DFT results

Task: estimate the DFT-PBEsol result for Pb2GeSe3 (P-3m1, No. 164).
Answer: formation energy per atom -0.4 eV per atom

Q: What does DFT-PBE give for NiPd (C2/m, No. 12)?
A: The formation energy per atom is 0.0 eV per atom.

Q: What does PET-OMAD-S (machine-learned potential) give for Al3Tl3Zr2 (P-4m2, No. 115)?
A: The formation energy per atom is -0.1 eV per atom.

Q: What does PBE+U give for VFeAgF6 (P42nm, No. 102)?
A: The formation energy per atom is -2.5 eV per atom.

Task: estimate the DFT (LDA) result for B4N3P (Imm2, No. 44) (remark: doubtful: it includes the strain energy of another functional's geometry).
Answer: formation energy per atom -0.7 eV per atom

Task: estimate the PET-OMat-S+D3(BJ) (machine-learned potential) result for PtZrSe4 (P2/m, No. 10).
Answer: formation energy per atom -0.8 eV per atom

Q: What does DFT-PBEsol give for W2Ta3C5 (C2/m, No. 12)?
A: The formation energy per atom is -0.3 eV per atom.

Q: What does DFT-PBE give for Cu2OSe (P3m1, No. 156)?
A: The formation energy per atom is -0.1 eV per atom.